DFT results

Calculations on a substrate-free Hf₀.₅Zr₀.₅O₂ film with a thickness of 12 cation layers, cut parallel to the (110) plane of the polar Pca21 crystal (polar axis along c, alternating Hf and Zr planes, clean surfaces) with one-shot HSE06 on r2SCAN+rVV10 orbitals and geometries (remark: not checked against measurements) yield a surface energy per unit area (mean of both faces) of 1.59 J/m², an energy above the bulk monoclinic (P21/c) polymorph of 371.9 meV per cation and a total energy of the corresponding bulk phase relative to the bulk m-phase (P21/c) of 66.7 meV per cation.
With PBEsol in Quantum ESPRESSO on r2SCAN+rVV10 geometries, we obtain for an unsupported (112) nanosheet comprising 5 cationic layers of t-ZrO₂ (P42/nmc) (hkl relative to a 3.6 Å × 3.6 Å × 5.2 Å cell, unpassivated, symmetry enforced) (remark: not checked against measurements; keeps its phase only while its symmetry is held) a surface energy per unit area (mean of both faces) of 1.66 J/m².
With r2SCAN+rVV10, we obtain for an unsupported (100) nanosheet comprising 16 cationic layers of t-HfO₂ (P42/nmc) (indexed with a = 3.6 Å, b = 3.6 Å, c = 5.2 Å, no adsorbates) (remark: not checked against measurements) a surface energy per unit area (mean of both faces) of 1.73 J/m², an energy above the bulk monoclinic (P21/c) polymorph of 375.9 meV per cation, a total energy of the corresponding bulk phase relative to the bulk m-phase (P21/c) of 127.8 meV per cation and a size of the vacuum-level shift from one face to the other of 0.00 eV.